Calculated properties

crystal; symmetry; system; functional; remark; net spin on the atom (in its Voronoi cell) [electrons]
4H-CSi; -; interstitial silver atom, 4H polytype, charge 0, spin 1/2, about Cs symmetry, nucleus: Si with 4 C at 1.87 to 1.90 Å and 1 Si at 2.55 Å, 2.55 Å from the atom with the most spin, mean of 2 alike; PBEsol on HSE06 geometries; this charge is never the stable one; 0.036
monoclinic HfO2; P21/c; Sc on Hf's site next to interstitial Li, charge +1, spin 1/2, about C1 symmetry, nucleus: Hf with 7 O at 2.03 to 2.27 Å, 2.27 Å from the atom with the most spin; r²SCAN on HSE06 geometries; -; -0.010